First-principles data

Formula	System	Theory	Remark	Segregation energy for the energetically preferred site, interstitial solute in bulk Al₃Sc as reference (negative = stable segregation) [eV]
interstitial C at a Σ5 (210)[001] symmetric tilt grain boundary in Cu3Au-structured Al₃Sc	area per solute atom of 1.12 nm²	RPBE	not checked against measurements	-0.34